DFT results

The (11-20) surface of Ga5As2Sb3 in R3m (8.5 Å film) was studied in r²SCAN+rVV10 (remark: doubtful: it includes the strain energy of another functional's geometry), where its surface energy equals 0.66 J/m².
Within PBE, CsRb3H4 in Pm-3m (remark: doubtful: it includes the strain energy of another functional's geometry) is found to have a formation energy of -0.15 eV per atom.
Within RPBE, the (100) surface of HfSiTe in P4/nmm, no. 129 (7.3 Å thick film) is found to have a theoretical band gap of 0.00 eV.
Within PBE, the (111) surface of Tl2SnCl6 in Fm-3m (17.8 Å film) is found to have an electron affinity of 4.79 eV.